Calculated properties

Formula, Case, Method, Remark, per-cell infrared absorption intensity for light polarized normal to the surface [km/mol]
(101)-oriented alpha-cristobalite SiO2 with 4.9 Q3 Si-OH surface sites per nm², "band of the Si-O stretch of OH bonded to Ru and Si (one mode per cell) at the reacting site after the step O-Ru(EtCp)* + N2H4 → O-Ru(NHNH2)* + EtCpH (earlier: Ru(EtCp)(dmpd) binds at O-H and loses dmpd as Hdmpd; dmpd = 2,4-dimethylpentadienyl), supercell cross-section 1.6 nm²", r²SCAN+rVV10, not checked against measurements; the product may have lower forms, 33